Computed values

non-crystalline InGaZnO4, O atom (bonded to 2 In and 2 Ga; 3.82 Å from the defect) at interstitial H (charge +1; as a hydroxyl; nearest metals Zn at 2.2 Å, Zn at 2.4 Å, In at 2.5 Å, Ga at 2.7 Å and Ga at 2.8 Å); r2SCAN (remark: such values missed their lab check; a learned potential made the glass); C_Q(¹⁷O) 1.66 MHz; η (EFG) 0.22